{"compound": "glassy InGaZnO4", "system": "Ga atom (bonded to 4 O at 1.82 to 1.85 Å), sample 2, generated by quenching, no defect introduced", "method": "r2SCAN with semicore states", "remark": "such values missed their lab check; a learned potential made the glass; the sign means little, as η is near 1", "C_Q (e²qQ/h) of ⁷¹Ga [MHz]": 12.1}